Crystal	Symmetry	Case	Theory	Remark	Result
tetragonal TiO$_{2}$	P4$_{2}$/mnm, No. 136	rutile-type structure, in shear on (001) along [010], other stresses relaxed	r²SCAN	past the first instability in r2SCAN	strain energy at 24.5% shear strain 250.8 meV per atom; strain energy at 28% shear strain 327.6 meV per atom; strain energy at 31.5% shear strain 421.9 meV per atom; strain energy at 33.2% shear strain 485.9 meV per atom
MgO	-	point defect Ga$_\text{Mg}$, net spin 0 μB at charge +1 and 1 μB at charge 0	r2SCAN + one-dimensional multiphonon theory with HSE06 coupling	one charge is never the lowest (negative U); from an extrapolated curve; near or past the s-wave limit, so it only shows fast capture; such values missed their lab check badly, and real capture can be far faster	σ$_{n}$ (direct multiphonon, 300 K, q = +1) 1.4e-13 cm²
a-InGaZnO (In:Ga:Zn = 1:3:6)	-	Zn atom (neighbours O at 1.92, 2.00 and 2.45 Å; H at 1.61 Å; nearest metal Zn at 2.75 Å; 1.61 Å from the defect) at an O vacancy with one H 2.5 Å away (charge -1; as H on metal; the missing O was bonded to 1 Ga and 2 Zn; the metals nearest to the vacant site are Zn at 1.3 Å, Ga at 1.7 Å, Ga at 2.8 Å, Zn at 2.9 Å and Zn at 3.4 Å)	r2SCAN ΔSCF	not checked against measurements; a learned potential made the glass; metals trap two of the electrons, and in HSE06 such forms are almost never as stable as charge +1; without the cell's charged background, about 0.2 eV higher per unit of positive charge	XPS chemical shift ΔE$_{b}$ of the Zn 2p level relative to its mean in the defect-free film 0.41 eV
monoclinic HfO$_{2}$	P2$_{1}$/c, No. 14	point defect P$_\text{i}$, charge +3	r²SCAN	-	d$_{NN}$(P–O) 1.58 Å; bond-stretching force constant k between P and its nearest O neighbor 25.8 eV/Å²; distance from P to each of its 2nd to 3rd closest O neighbors 1.60 Å; bond-stretching force constant between phosphorus and each of its 2nd to 3rd closest oxygen atoms 21.3 eV/Å²; d$_{NN}$(P–Hf) 2.45 Å; bond-stretching force constant k between P and its nearest Hf neighbor 17.0 eV/Å²
tetragonal Ta	P4$_{2}$/mnm, No. 136	interstitial Pd diffusion	r²SCAN	-	Bader atomic charge of palladium in the transition-state configuration -1.50 e; local magnetic moment on Pd in the transition state 0 μ_B; transition-state relaxation volume 22.2 Å3; minimum Pd-Ta distance at the transition state 2.33 Å
O-doped ML MoS$_{2}$, 0.7 nm⁻² of O on S sites	-	recoil ejection of MoO from the surface, kick along the outward normal to the group MoO as a whole with ligands that it shared with its neighbours, which has 5 Mo-S and 2 O-Mo bonds to the surface and whose Mo lies 1.63 Å below the highest atom, 1.40 nm² cell at 0 K, one trajectory after a recoil of 19.47 eV	r2SCAN molecular dynamics	-	kinetic energy of the MoO centre-of-mass motion normal to the surface after 9.29 fs 15.59 eV; kinetic energy of the MoO centre-of-mass motion normal to the surface after 20.53 fs 8.74 eV; kinetic energy of the MoO centre-of-mass motion normal to the surface after 34.41 fs 6.36 eV; kinetic energy of the MoO centre-of-mass motion normal to the surface after 49.85 fs 6.22 eV; kinetic energy of the MoO centre-of-mass motion normal to the surface after 65.53 fs 5.95 eV; kinetic energy of the MoO centre-of-mass motion normal to the surface after 81.44 fs 5.31 eV
breakdown of CH$_{2}$CH already adsorbed on Co/Si-terminated CoSi$_{2}$(110) into CH$_{2}$* and CH*	-	-	optB88-vdW//rev-vdW-DF2	not checked against measurements	energy change of the surface reaction, each species adsorbed on its own -0.04 eV
O/Cu(111) at a coverage of 6.1 atoms/nm²	-	recoil ejection of CuO from the surface, kick along the outward normal to the group CuO as a whole with ligands that it shared with its neighbours, which has 9 Cu-Cu and 2 O-Cu bonds to the surface and whose Cu lies 1.13 Å below the highest atom, 0.66 nm² cell at 0 K, one trajectory after a recoil of 7.654 eV	r2SCAN molecular dynamics	-	potential energy gained by the system at time 125.3 fs 5.60 eV; potential energy gained by the system at time 165.8 fs 6.16 eV
amorphous In-Ga-Zn oxide (In:Ga:Zn = 2:1:3)	-	In atom (with a share of the trapped electrons; neighbours O at 2.09, 2.14, 2.16 and 2.54 Å; nearest metal Zn at 2.52 Å; 1.72 Å from the defect) at an O vacancy (charge 0; the missing O was bonded to 3 In and 1 Zn; nearest metals In at 1.7 Å, Zn at 1.9 Å, In at 2.5 Å, In at 2.6 Å and In at 3.2 Å)	LAK on r2SCAN geometries	such values missed their lab check, which had only other elements; a learned potential made the glass; includes a lasting rearrangement of the glass	¹¹⁵In quadrupolar coupling constant C_Q 396 MHz; η$_{Q}$ 0.53
hafnon (HfSiO$_{4}$)	-	P$_\text{Si}$-v$_\text{Si}$ complex, charge 0, spin 1/2, about C1 symmetry, nucleus: O with 2 Hf at 1.94 to 1.97 Å, 2.5 Å from the atom with the most spin	PBEsol on HSE06 geometries	-	¹⁷O hyperfine coupling (A$_{xx}$ + A$_{yy}$ + A$_{zz}$)/3 -20.0 MHz; axial component of the ¹⁷O hyperfine tensor, (A∥ − A$_{iso}$)/2 -7.71 MHz; net spin within the atom's Voronoi cell 0.049 electrons
Si$_{3}$H$_{8}$* → SiH$_{3}$SiHSiH$_{3}$* + H* on Cl-precovered, Si-terminated tetragonal MoSi$_{2}$(112) (8.1 Cl/nm²)	-	1.24 nm² cell	RPBE//rev-vdW-DF2	the layer has a lower arrangement that the search missed; the surface itself rearranges; the layer rearranges into a higher form than its reference, and a lower one may exist; may include a further rebuilding of the surface	transition-state energy referenced to the vapor-phase reactant 3.03 eV; transition-state energy relative to that on the clean surface, both referenced to the gas phase 2.33 eV
wurtzite GaN with 4.17% of the anions replaced by As	-	stress-free, Ga48N46As2 cell	LDA	the same calculation in r2SCAN+rVV10 missed its lab check	basal-plane high-frequency permittivity ε$_{∞}$,11, 3 ∥ c 6.01; high-frequency dielectric constant parallel to the c axis 6.32
hexagonal SiC	P6$_{3}$mc, No. 186	primary Si recoil, 4H polytype, on one of the polytype's inequivalent sites, bonded to 4 C, 192-atom cell at 0 K, kicked about 3° off [000-1], 68° from pointing at a bonded neighbour, on a line that passes 0.2 Å from the C atom 3.1 Å ahead	r2SCAN molecular dynamics	-	maximum PKA displacement at a recoil energy of 35.7 eV 2.16 Å; maximum PKA displacement at a recoil energy of 39.1 eV 2.24 Å; maximum PKA displacement at a recoil energy of 42.8 eV 2.31 Å; maximum PKA displacement at a recoil energy of 51.4 eV 2.47 Å; maximum PKA displacement at a recoil energy of 61.6 eV 2.64 Å; maximum PKA displacement at a recoil energy of 74 eV 2.83 Å
Si$_{4}$O$_{5}$N$_{2}$ on (001)-oriented Si	-	Si dangling bond (backed by three Si, a centre of the Pb family) with added Br near the interface, 0.9 Å into the Si from interface 1	HISS	one site in one model; the site was built around H, so may be tight; a lower structure may be missing; not checked against measurements	ΔE$_{pass}$ (molecular Br$_{2}$ reference, E$_{F}$ at Si midgap, negative if exothermic) 0.13 eV; passivation reaction energy ΔE$_{r}$ (products minus reactants, HBr source, 1/2 H$_{2}$ by-product, E$_{F}$ at mid-gap of Si) 0.69 eV
CH2OH adsorbed on Ir(211) precovered with 1.6 (MeCp) per nm²	-	1.82 nm² cell	r2SCAN+rVV10//rev-vdW-DF2	the same calculation in rev-vdW-DF2 missed its lab check on clean surfaces	ΔE$_{form}$ with CH$_{4}$, H$_{2}$O and H$_{2}$ gases as the energy reference 0.38 eV
bare (110) surface of RuAl	-	ordered monolayer of the alkyne C12H5F17 (R-C≡CH → RCC* + ½ H2, R = 1H,1H,2H,2H-perfluorodecyl)	r2SCAN+rVV10 on rev-vdW-DF2 geometries	not checked against measurements; r2SCAN+rVV10's magnetism here may be an artefact; a small difference, which magnifies errors	differential reaction energy per molecule from 2.28 to 2.66 molecules/nm² (negative = favorable) -4.9 eV; differential reaction energy per molecule from 2.66 to 3.19 molecules/nm² (negative = favorable) -2.6 eV
(111)-oriented germanium in which every top surface atom carries one H atom	-	etch step (*Ge)SiCl3 + HCl(g) → *GeH + SiCl4(g) (HCl breaking the last Si-Ge back bond), 1.25 nm² cell	transition-state theory on r2SCAN+rVV10	this method missed its lab check on barriers	log10 of the rate of passage through the TS in s⁻¹ per free site from the gas-phase reactant at 1 Torr and 25 °C -26.1; log10 of the rate of passage through the TS in s⁻¹ per free site from the gas-phase reactant at 1 Torr and 250 °C -13.7; log10 of the rate of passage through the TS in s⁻¹ per free site from the gas-phase reactant at 1 Torr and 600 °C -7.0; log10 of the rate constant in s⁻¹ for reaction from the adsorbed state at 25 °C -20.7; log10 of the rate constant in s⁻¹ for reaction from the adsorbed state at 250 °C -7.3
gas-phase dissociative ionization e⁻ + Si(nBu)F3 → SiF3⁺ + nBu + 2 e⁻	-	-	CCSD(T)//ωB97X-D3(BJ)	not checked against measurements	0 K thermochemical threshold energy 13.32 eV
cubic C	Fd-3m, No. 227	Mg$_\text{C}$-S$_\text{C}$ complex, charge +1, spin 1/2, about C3v symmetry, nucleus: C with 4 C at 1.50 to 1.60 Å and 1 Mg at 1.95 Å, 1.59 Å from the atom with the most spin, mean of 3 alike	DD-PBE0 on HSE06 geometries	-	carbon-13 contact hyperfine coupling -2.28 MHz; anisotropic ¹³C HFC A$_{aniso}$ (A∥ = A$_{iso}$ + 2A_aniso) 2.93 MHz; net spin within the atom's Voronoi cell 0.019 electrons
monoclinic ZrO2	P21/c	N on O's site next to Y on Zr's site, charge +4, at a 3-fold site of O, C1 symmetry, local vibrational mode: the 3rd highest of 3	HSE06 at r2SCAN's lattice	its lab check passed, but had no case like this; the structure may be metastable in r2SCAN	vibrational frequency in the harmonic approximation 928 cm⁻¹
cubic CaF$_{2}$	-	point defect Br$_\text{F}$	HSE06	the host's gap may be too narrow	(2+/0) charge transition level above the VBM 2.29 eV; (2+/0) charge transition level below the CBM 7.15 eV
Zn$_{2}$SnO$_{4}$ (P$_{4122}$) doped to 3.1×10²¹ cm⁻³ with Hf on the Zn sublattice (12.5% of sites)	-	periodic array of neutral dopants, site beside 6 O, at the undoped r2SCAN lattice, site symmetry 1, no spin-orbit coupling	LAK on r2SCAN geometries	not checked against measurements; another form is close in energy, and other methods may prefer it	valence-band shift ΔE$_{v}$ relative to the undoped crystal, aligned at the host cores -0.075 eV; unfolded spectral weight of the valence band maximum 64 %; Hf contribution to the valence band maximum 0.4 %
β-Ga$_{2}$O$_{3}$	C2/m, No. 12	Li$_\text{Ga}$-Zr$_\text{Ga}$ complex, charge -1, on the Ga site with 6 O at 1.94 to 2.07 Å, atom: Li with 6 O at 1.95 to 2.36 Å, part of the defect	r²SCAN	-	ground-state q$_{Bader}$(Li) 0.87 e
chlorine incorporated in place of oxygen in a low-density amorphous InGaZnO$_{4}$ network (mass density 5.53 g/cm³)	-	-	HSE06 (relaxed in HSE06)	a learned potential made the glass; not checked against measurements; a lower hop is often missed; one hop doesn't show how mobile it is; the sites that gave a value needn't be typical	std. dev. over sites of the minimum single-hop Cl migration energy, charge state +1 0.46 eV
a-InGaO (In:Ga = 1:1)	-	O atom (bonded to 4 In; 3.12 Å from the defect) at an O vacancy holding one H (charge +1; as H on metal; the missing O was bonded to 2 In and 1 Ga; nearest metals Ga at 1.7 Å, In at 2.2 Å, In at 2.3 Å, In at 3.6 Å and In at 3.7 Å)	r²SCAN	such values missed their lab check; a learned potential made the glass	¹⁷O quadrupole coupling C_Q (eQV_zz/h) -1.82 MHz; η$_{Q}$ 0.26
HfSSe on SnS$_{2}$ with the S plane at the interface (S-Hf-Se upward), midway between AbC AcB and AbC BaC stacking	-	sites lettered from the bottom, anions in capitals, strained to a common lattice	optB86b-vdW	not checked against measurements; sensitive to the choice of valence shells	total energy relative to the AbC AcB stacking 8.08 meV per unit cell; interlayer distance between facing atomic planes 3.102 Å
Br-precovered (8.8 atoms/nm²), Si-terminated C54-TiSi$_{2}$(111) with adsorbed SiH$_{3}$N(CH$_{3}$)$_{2}$	-	1.36 nm² cell	optB88-vdW//rev-vdW-DF2	the same calculation in rev-vdW-DF2 missed its lab check on clean surfaces; the surface itself rearranges; an adsorbed state may be short-lived; it may split as it lands; the layer has a lower arrangement that the search missed; may include a further rebuilding of the surface; the layer is metastable; it binds differently on the clean surface	adsorption energy relative to that on the clean surface (positive = destabilized) 0.34 eV
hydroxylated α-cristobalite SiO$_{2}$(101) (single silanols, 4.9 OH/nm²)	-	band of the antisymmetric Al-O stretch of OH bonded to Al (mixed with the bend of OH bonded to Si; one mode per cell) at the reacting site before the step Al-O-H* + Hf(NMe2)4 → Al-O-Hf(NMe2)3* + HNMe2 (earlier: AlMe3 monomer binds at O-H and loses Me as CH4, then H2O replaces the grafted group's Me with OH, releasing CH4 (twice)), 1.6 nm² cell	GGA-PBEsol	not checked against measurements; rough, from few k-points	per-cell infrared absorption intensity summed over x and y in the surface plane 110 km/mol
hydroxylated α-Al2O3(0001), with 15.3 bridging OH per nm²	-	reaction O-AlMeCl* + O → O-AlCl(CH2)* + OH (hydrogen abstraction by a radical; following O-H* + AlMe2Cl → O-AlMeCl* + CH4; the grafted Al is bonded to one O and two OH of the surface), 1.37 nm² cell	transition-state theory on r2SCAN+rVV10	not checked against measurements	log10 of the rate constant (s⁻¹) for reaction from the adsorbed state at 100 °C 10.4; log10 of the rate constant (s⁻¹) for reaction from the adsorbed state at 200 °C 10.9; log10 of the rate constant (s⁻¹) for reaction from the adsorbed state at 300 °C 11.3; log10 of the rate constant (s⁻¹) for reaction from the adsorbed state at 400 °C 11.5
gas-phase reaction Sc(Me-amd)3 → Sc(CH3NC(CH3)NCH2)(Me-amd) + HMe-amd	-	HMe-amd: N,N'-dimethylacetamidine, Me-amd: N,N'-dimethylacetamidinate	transition-state theory on r2SCAN-D4//PBE0-D3(BJ) with Lindemann falloff	the same calculation in ωB97M-V missed its lab check on main-group rates; the saddle lies below the separated products; a bond opens before this saddle, over an unknown barrier	log10(k$_{max}$ / s⁻¹) at 300 °C in 100 Pa N$_{2}$, with k$_{max}$ an upper bound on the rate constant -7.1
beta-Si$_{3}$N$_{4}$	P6$_{3}$/m, No. 176	point defect Au$_\text{i}$, charge +1	HSE06	-	Au-N bond length (3 nearest N atoms) 2.36 Å; spring constant along the Au–N axis for each of the 3 nearest N atoms 2.1 eV/Å²
a-InGaZnO (In:Ga:Zn = 1:2:1)	-	O atom (bonded to 1 In, 1 Ga and 1 Zn at 1.82 to 2.12 Å), defect-free, quenched sample 7	LAK on r2SCAN geometries	such values missed their lab check; a learned potential made the glass	¹⁷O quadrupole coupling C_Q (eQV_zz/h) 4.31 MHz